Simulation summary

compound	symmetry	system	functional	calculated band gap [eV]
CaRu₂O₆(112̄0) slab	P3̄1m	7.8 Å slab	DFT (PBEsol)	0.00
Cd₂HgS₂Se(010) slab	Imm2	6.3 Å slab	hybrid DFT (HSE06)	2.02
Mo₂RhNi(110) slab	Pmmm	11.0 Å slab	DFT-LDA	0.00
NbWMo₄(010) slab	Cmm2	4.5 Å slab	r2SCAN+SOC	0.00